P on Al's site in wurtzite AlN (space group P63mc) (charge -3, spin 1/2, about C1 symmetry, nucleus: Al with 4 N at 1.86 to 1.96 Å and 1 P at 2.43 Å, 2.43 Å from the atom with the most spin) was studied in r2SCAN on HSE06 geometries (remark: this charge is never the stable one; the isotropic part lacks core polarization), where its isotropic ²⁷Al hyperfine coupling a equals 34.6 MHz and its axial ²⁷Al hyperfine coupling b (A∥ = a + 2b) equals 9.01 MHz.

Within r2SCAN on HSE06 geometries, the complex formed by N at the O position and N at the O position (N_O–N_O) in alpha-Al2O3 (charge +1, spin 1/2, about C1 symmetry, nucleus: Al with 5 O at 1.85 to 1.97 Å and 1 N at 2.04 Å, 2.04 Å from the atom with the most spin) (remark: the isotropic part lacks core polarization) is found to have an isotropic ²⁷Al hyperfine coupling a of -10.5 MHz and an axial ²⁷Al hyperfine coupling b (A∥ = a + 2b) of 1.49 MHz.